DFT results

HSE06 on r²SCAN+rVV10 geometries run on Li+Hf co-substituted AlN in the zinc blende structure (cation site fractions: Li 4.17%, Hf 8.33%), fully relaxed Al42Hf4Li2N48 supercell, one special quasi-random structure (remark: this method missed its lab check) finished: theoretical band gap Eg (counting any defect levels) = 2.63 eV
HSE06 on r²SCAN+rVV10 geometries run on polar o-ZrO2 co-doped on the cation sublattice with Y (6.25%) and Mo (3.12%), zero stress, one Zr29Y2MoO64 SQS supercell, coherent switching path through the t-phase finished: theoretical band gap Eg (at the transition state) = 3.47 eV
r²SCAN+rVV10 run on Sc-doped polar orthorhombic HfO2 (Pca2₁) with Sc on 12.5% of cation sites and charge-compensating vacancies on 3.12% of O sites, (001)-oriented film at 0% biaxial strain, single Hf28Sc4O62 special quasirandom structure (remark: not checked against measurements) finished: theoretical band gap Eg (counting any defect levels) = 4.33 eV
HSE06 on r²SCAN+rVV10 geometries run on (Er, F)-codoped TiO2 in the α-PbO2 structure (1 Er_Ti + 1 F_O in 16 f.u.), stress-free P1 structure, lowest-energy arrangement identified (remark: not checked against measurements; the α-PbO2-type cell's phonons weren't tested; 4f levels left out) finished: theoretical band gap Eg = 4.33 eV